WC gives the (100) face of orthorhombic PbTi2O5 (space group Pmmn) (9.3 Å thick) a VBM depth below vacuum of 5.34 eV.

DFT (r2SCAN) gives the (010) face of monoclinic MgCd3SSe3 (space group Cm) (10.6 Å thick) a VBM depth below vacuum of 6.19 eV.